DFT results

Li<sub>6</sub>Y(BO<sub>3</sub>)<sub>3</sub> (LYBO) (#14); r2SCAN meta-GGA; formation energy per atom -2.67 eV/atom
W<sub>3</sub>Ni<sub>2</sub>N (#213); r2SCAN meta-GGA; formation energy per atom -0.19 eV/atom
Hf<sub>3</sub>C<sub>2</sub>As (#194); r2SCAN+rVV10; formation energy per atom -1.16 eV/atom
SrI<sub>4</sub> (#12); r2SCAN meta-GGA; formation energy per atom -1.13 eV/atom
Ga4SnSb2Te (I-4); r2SCAN meta-GGA; formation energy per atom -0.21 eV/atom
HfTiW<sub>4</sub> (#216); r2SCAN meta-GGA; formation energy per atom -0.06 eV/atom
Zn<sub>2</sub>Al<sub>2</sub>S<sub>5</sub> (#5); HSE06 hybrid DFT; formation energy per atom -1.10 eV/atom
Al<sub>2</sub>SnTe (#122); r2SCAN meta-GGA; formation energy per atom -0.16 eV/atom
YMg4Pd (Pmma); r2SCAN meta-GGA; formation energy per atom -0.35 eV/atom
CaTi2SnO6 (Amm2); r2SCANh; formation energy per atom -2.99 eV/atom
BaMg2Al2N4 (Cm); r2SCANh; formation energy per atom -1.21 eV/atom
Mn3Co4Ga (I4/mmm); r2SCAN meta-GGA; formation energy per atom -0.16 eV/atom
CuMgVO4 (Cmcm); r2SCAN+U; formation energy per atom -2.23 eV/atom
InGe<sub>2</sub>SbTe<sub>5</sub> (#156); r2SCAN+rVV10; formation energy per atom -0.14 eV/atom
Tl<sub>2</sub>SeBr<sub>2</sub>Cl<sub>4</sub> (#87); HSEsol; formation energy per atom -0.63 eV/atom
Ti<sub>3</sub>Co<sub>4</sub>Ga (#166); r2SCAN meta-GGA; formation energy per atom -0.46 eV/atom